When dihafnium sulfide (space group P6_3/mmc) (uniaxial [11-20] strain of +1.2%) is calculated with optPBE-vdW (remark: doubtful), the near-Fermi-level density of states (DOS, window half-width ≈ 0.2 eV) is 0.473 states/eV per atom.
When CuNi4Sc (space group F-43m) is calculated with GGA-PBEsol, the Poisson's ratio νH in the Hill approximation is 0.291, the polycrystalline longitudinal elastic wave velocity vl is 6.107 km s⁻¹, the polycrystalline shear wave velocity is 3.314 km s⁻¹ and the Debye temperature from elastic constants is 479.7 K.
We ran SevenNet-l3i5+D3(BJ) (machine-learned potential) on silicon phosphide (space group R3m) (uniaxial [1-100] strain of +1%) and found that its total energy per atom referenced to zero strain is 0.764 meV atom⁻¹ and its σ (uniaxial, tension positive) is 1.253 GPa.
When Na2NbO3F (space group I4mm) is calculated with SevenNet-0 (machine-learned potential) (remark: without LO-TO splitting), the top zone-centre optical mode is 781 1/cm.
We ran LDA on SnCuZnSiAs4 (space group I-4) and found that its near-Fermi-level density of states (DOS, window half-width ≈ 0.4 eV) is 0.333 states/eV per atom, its mixing energy relative to Zn2SnSiAs4 and Cu2SnSiAs4 in the I-42m structure is 12.10 meV atom⁻¹, its Voigt–Reuss–Hill shear modulus is 26.85 GPa, its VRH Young's modulus is 71.94 GPa, its max. Γ phonon freq. (computed cell) is 404.6 1/cm and its Poisson's ratio νH in the Hill approximation is 0.340.
When AgWZr (space group P4/nmm) is calculated with PET-OMAD-S (machine-learned potential), the bulk modulus B is 148 GPa.
We ran vdW-DF-cx on D03 trimanganese silicide (-3.6% uniaxial deformation along [001], cell otherwise fixed) and found that its near-Fermi-level density of states (DOS, window half-width ≈ 0.2 eV) is 1.145 states/eV per atom, its mean carrier speed at the Fermi energy is 1.760 10⁵ m/s, its spin polarization ratio near the Fermi energy is 51.27 % and its largest local magnetic moment (spin contribution) is 1.863 Bohr magnetons. When unstrained Mn3Si (Heusler type, Fm-3m) is measured, the ordered moment is 0.2 μB (for Mn, Mn II site, approximate).
We ran GGA-PBEsol on fergusonite lanthanum niobate (space group C2/c) (biaxially strained by -2% in the (010) plane) and found that its lowest zone-center optical phonon frequency (negative if imaginary) is 111.6 1/cm, its average electronic part of the relative permittivity is 4.963 and its long-wavelength index of refraction (isotropic average) is 2.228. In the lab, unstrained LaNbO4 (C2/c) shows a refractive index of 2.087 (at 589 nm, least principal value).